Calculated properties

compound, symmetry, method, average volume per atom [Å³/atom]
La6Al2O, Fm-3m, MACE-MPA-0 (machine-learned potential), 28.3